L10 VPt
functional: TM
heat of formation: -0.56 eV atom⁻¹

rhombohedral Hf4Ga2BC [#160], periodic 1/1 multilayer
functional: DFT-HSE06
heat of formation: -0.64 eV atom⁻¹

SiS2, sheet, two layers, turned 180°, S over S
functional: rVV10
ionization energy: 6.61 eV

tetragonal TaZrInGa [#99]
functional: RPA@r2SCAN
heat of formation: -0.24 eV atom⁻¹

hexagonal ScHBr2 [#194]
functional: r2SCAN+D3(BJ)
hole conductivity effective mass (directional harmonic mean): 1.467 m_0

rhombohedral ordered RhAl0.5In0.5 [#166], periodic 2/2 multilayer
functional: DFT-PBEsol
D(E) averaged from about 0.4 eV below to about 0.4 eV above EF: 0.461 states/eV per atom

Zn2GaMg [C2/m]
functional: DFT-r2SCAN
heat of formation: 0.00 eV atom⁻¹

trigonal ordered IrSn0.5Ge0.5 [#164], periodic 4/4 multilayer
functional: DFT-PBEsol
heat of formation: -0.21 eV atom⁻¹

tetragonal LaScAl2O6 [#123], periodic 1/1 multilayer
functional: MS2
effective mass of electrons: 0.75 m_0

LiCoIrSi [F-43m], 1 + 1 superlattice
functional: rMS-RPBEl
heat of formation: -0.53 eV atom⁻¹

rhombohedral Nb2Cr3Co [#166]
functional: PBEsol+DMFT
largest lasting magnetic moment of any d shell in the paramagnetic regime: 0.329 Bohr magnetons
maximum instantaneous local moment of a d shell: 1.982 Bohr magnetons
m*/m_band: 1.324

Pb2H2O2ClBr [P3m1]
functional: DFT-r2SCAN
E_onset (α = 10 μm⁻¹): 3.980 eV
reflectance R at λ = 589 nm: 14.48 %
589 nm refractive index: 2.229
imaginary part of the refractive index at 589 nm: 0.000
193 nm refractive index: 1.887
imaginary part of the refractive index at 193 nm: 1.566

Zr2Pd4ZnGa [P-6m2], 2 + 2 superlattice
functional: MVS
calculated VBM–CBM gap: 0.00 eV

orthorhombic ordered Ti3Sn0.5Ge0.5N [#38], periodic 1/1 multilayer
functional: DFT-r2SCAN
crystallographic density Dx: 5.949 g/cm³
mean NN distance: 2.218 Å
cell length a: 8.242 Å
cell length b: 3.160 Å
cell parameter along the c axis: 10.86 Å
average bond length from Ge to its 8 closest atoms: 2.677 Å

trigonal ordered Hf2OsAl1.5In1.5 [#164], periodic 2/2 multilayer
functional: DFT-HSE06
calculated VBM–CBM gap: 0.00 eV

orthorhombic CsKAgF5 [#47], periodic 3/3 multilayer
functional: DFT-r2SCAN
crystallographic density Dx: 3.874 g/cm³
mean NN distance: 2.282 Å
cell length a: 4.307 Å
cell length b: 6.013 Å
cell parameter along the c axis: 18.61 Å
average bond length from Cs to its 10 closest atoms: 3.128 Å